Calculated properties

formula, space group, case, theory, remark, result
Pt₁₀Mn₂AsP, "I4/mmm, tetragonal", magnetic moments reversed on every other (101) plane, DFT-r2SCAN, -, crystal density 16.58 g/cm^3; mean distance to the closest neighbouring atom 2.552 Å
HgCd₃Te₄, "Fmm2, orthorhombic", uniaxially strained by -0.75% along [110], DFT-HSE06, -, mean atomic volume 35.2 Å³/atom
ZrTeSe₄, "C2/m, monoclinic", -, MS2, doubtful: it includes the strain energy of another functional's geometry, formation energy per atom -0.71 eV atom⁻¹
B₆PBi₃Sb₂, "P3m1, trigonal", "uniaxial [11̄00] strain of +2.4%, laterally clamped", DFT-r2SCAN, -, E(ε) − E(0) 6.100 meV per atom; σ_uniaxial (tensile > 0) 4.501 GPa
BaIrGeO6, P312, +1% biaxial strain in the (0001) plane, DFT-r2SCAN, -, lattice parameter a 5.179 Å; lattice parameter c 5.740 Å; crystal density 6.204 g/cm^3; mean distance to the closest neighbouring atom 2.005 Å; min. Ba–1NN distance 2.685 Å; largest Ba–ligand distance in the first coordination shell 2.685 Å
Mo₄ZrHfO₁₆, "C2, monoclinic", "(001) biaxial strain, ε_∥ = +1%, ε_⊥ = 0", vdW-DF2, -, m_e* 1.70 mₑ
Al5Ga3N8, C222, "+1.5% uniaxial strain along [100], other dimensions held", TASK, -, m_e* 0.37 mₑ
Ni5FeCo4, P4/mmm, on the lattice of Mn5FeCo4, rev-vdW-DF2+SOC, -, magnetic moment per atom 1.25 μ_B/atom
BaFeNiP2O8, R3, -, DFT-PBEsol, -, theoretical energy gap 0.00 eV
monoclinic As₂Te₃, -, "(100) biaxial strain, ε_∥ = -2.4%, ε_⊥ = 0", HSE06+D3, -, mean distance to the closest neighbouring atom 2.677 Å; min. Te–1NN distance 2.629 Å; largest Te–ligand distance in the first coordination shell 3.208 Å
BiCo₂SbO₆, "R3̄, rhombohedral", -, DFT-PBEsol, -, R at 589 nm 21.00 %; n(589 nm) 2.494; extinction coefficient at 589 nm 0.647; n(193 nm) 1.631; extinction coefficient at 193 nm 1.430
Sr₂BaO₃, "Immm, orthorhombic", ordered Imm2 structure, DFT-HSE06, -, theoretical energy gap 3.91 eV